* 4H-carborundum, Co in an interstitial position, 4H polytype, charge 0, spin 1/2, about Cs symmetry, nucleus: C with 4 Si at 1.82 to 1.99 Å and 1 Co at 1.98 Å, 1.98 Å from the atom with the most spin, mean of 2 alike: r2SCAN on HSE06 geometries (remark: this charge is never the stable one; in a test radical the isotropic part was over 25% off the all-electron value) ¹³C isotropic hyperfine parameter a$_{iso}$ 9.61 MHz, axial component b of the carbon-13 hyperfine tensor (A∥ = a + 2b) 6.97 MHz